First-principles data

Within r2SCAN, the titanium interstitial (Ti_i) in beta-Si3N4 in P63/m, #176 (μ_tot(q = -1) = 1 μB, μ_tot(q = -2) = 0 μB) (remark: one charge is never the lowest (negative U); such values missed their lab check) is found to have a reorganisation energy λ for q = -1, starting at the q = -2 equilibrium geometry of 1.21 eV, a Huang–Rhys S of the final charge state -1 after a vertical transition at the geometry of charge state -2 of 24, an effective phonon energy ħΩ in charge state -1, along the -1/-2 configuration coordinate of 44 meV, a reorganisation energy λ for q = -2, starting at the q = -1 equilibrium geometry of 0.99 eV, a Huang–Rhys S of the final charge state -2 after a vertical transition at the geometry of charge state -1 of 19 and an effective phonon energy ħΩ in charge state -2, along the -1/-2 configuration coordinate of 44 meV.